Computed values

Task: estimate the r2SCAN+rVV10 result for Li/Sc co-substituted wurtzite ZnO with cation-site fractions of 25% Li and 25% Sc (stress-free, one quasi-random Zn24Li12Sc12O48 cell, single domain).
Answer: clamped-ion e33 -0.23 C m⁻², e33 − e33^(0), with e33^(0) the clamped-ion term 3.60 C m⁻² and clamped-ion elastic stiffness constant c33 240 GPa

Q: What does ωB97M-V//r2SCAN+rVV10 give for the reaction [C4H10O3P]* + Ru(tmm)(CO)3 → [C4H10O3P]Ru(tmm)(CO)2* + CO (Ru(tmm)(CO)3 = tricarbonyl(trimethylenemethane)ruthenium) at a full inhibitor layer of butylphosphonic acid (bound by BuPO3H2 + OH* → PC4H10O3* + H2O; 3.4 per nm²) on amorphous SiO2 with 4.1 OH per nm² (1.45 nm² cell) (remark: not checked against measurements; an unconfirmed saddle; one patch of a glass that a learned potential made; the slab has a lower form)?
A: The saddle-point energy relative to the isolated reactants is 0.90 eV and the reaction barrier from the adsorbed state is 1.73 eV.

Task: estimate the r2SCAN ΔSCF result for an O atom (of a hydroxyl; neighbours In at 2.16 Å (which has 6 O), In at 2.16 Å (6 O), Zn at 2.39 Å (5 O); H at 0.985 Å; 0.98 Å from the defect) at interstitial H (charge +1; as a hydroxyl; nearest metals Zn at 2.2 Å, In at 2.5 Å, In at 2.6 Å, In at 2.7 Å and In at 2.9 Å) in amorphous In-Ga-Zn-O (In:Ga:Zn = 10:1:1) (remark: a learned potential made the glass; without the cell's charged background, about 0.2 eV higher per unit of positive charge).
Answer: ΔBE(O 1s) relative to the O mean in the defect-free film 0.99 eV

Task: estimate the PBE0-D3(BJ) result for gaseous Co(Me-amd)3 (Me-amd: N,N'-dimethylacetamidinato).
Answer: dipole moment μ 0.15 D, ε_HOMO -4.98 eV, calculated frontier orbital energy gap 4.72 eV, zero-point vibrational correction 1035.6 kJ mol⁻¹, standard absolute molar entropy, 298 K 729 J/(mol K) and strongest IR band position (harmonic) 1640 cm-1

Q: What does ωB97M-V/SMD//B3LYP-D4 give for the first intermediate in the cleavage of the Si–O bond of the SiO2 cluster model Si(OSiH3)3-OH by HF in aqueous solution (3 further explicit waters, etchant at 1 mol/L, associative path; at this point: adduct)?
A: The WBI(Si–O_leaving) is 0.69, the IAO net charge q(Si) of the central atom is 1.90 e, the leaving O atom charge (IAO) is -0.87 e and the Si-F Wiberg bond order (new bond) is 0.46.

Task: estimate the DFT-r2SCAN result for Ta2N (amorphous) (without spin) (remark: a learned potential made the glass).
Answer: mean net atomic charge of N from Bader analysis -1.76 e and mean net atomic charge of Ta from Bader analysis 0.88 e

Task: estimate the DFT-r2SCAN result for F interstitial in an amorphous In-Ga mixed oxide (In:Ga = 1:2 by moles of metal) (at a site where it rests at charge -1 as a fluoride ion, with F bonded to Ga at 2.01 Å, In at 2.21 Å, In at 2.30 Å, Fermi level at the conduction band minimum, against ½F2) (remark: a learned potential made the glass; not checked against measurements; one site in one model; includes a lasting rearrangement of the glass).
Answer: E^f (q = -1) -3.50 eV

Q: What does PBE0-D3(BJ)//ωB97M-V give for the gas-phase reaction MoBr4 + H2 → MoHBr3 + HBr (remark: not checked against measurements; the saddle lies below the separated products; oxidative addition wasn't searched)?
A: The enthalpy of activation at 298 K (one step, relative to separated reactants) is 107.3 kJ mol⁻¹.

Q: What does LAK give for 6H-CaAlSi [P63/mmc] (r2SCAN structure)?
A: The mean Fermi velocity vF is 6.17 ×10⁵ m/s.

Q: What does rev-vdW-DF2 give for adsorbed AlCl3 on the NH-terminated TiN(111) surface, with NH groups occupying all of the next N positions (coverage 1.08 per nm², intact) (remark: an idealized termination; a bond of the surface opens)?
A: The min. d(Al–N), adsorbate Al to surface N is 1.87 Å.

Q: What does transition-state theory on ωB97M-V//r2SCAN+rVV10 give for the reaction N-H* + Ge2H6 → N-GeH3* + GeH4 on a-Si2N2O surface with 1.7 NH2 nm⁻², 3.4 OH nm⁻² and 3.4 NH nm⁻² (1.18 nm² cell, gas at 10 Pa) (remark: r2SCAN+rVV10 missed its lab check on sticking probabilities; a higher saddle may lie on the way; an approximate top, which may be no true saddle; its edge-sharing tetrahedra may be unusually reactive; one patch of a glass that a learned potential made; the slab has a lower form; with estimated vibrations)?
A: The Arrhenius activation energy at 250 °C, relative to the adsorbed state is 1.74 eV, the base-10 logarithm of the unimolecular rate constant from the adsorbed state in s⁻¹ at 250 °C is -5.0, the log10 kr (reverse reaction, kr in s⁻¹) at 250 °C is -1.1 and the log10 γ (γ = reaction probability per collision) at 250 °C is -16.6.

Q: What does r2SCAN+rVV10 give for the (010) face of orthorhombic NiSi (Pnma, b shortest), initially bare, with chlorine adsorbed at an areal density of 7.1 atoms nm⁻² (1.13 nm² cell) (remark: a rebuilt layer, which a real surface needn't reach; the starting surface has a lower form)?
A: The mean Bader charge before modification of surface Si bonded to 1 Cl of the added atoms is 0.29 e, the post-modification mean Bader charge of surface Si bound to 1 added Cl is 1.05 e, the average length of intact back bonds to Ni and Si before modification, for surface Si that bonds to 1 added Cl is 2.378 Å and the ⟨d⟩ after modification (intact back bonds to Ni and Si, surface Si with 1 added Cl) is 2.341 Å.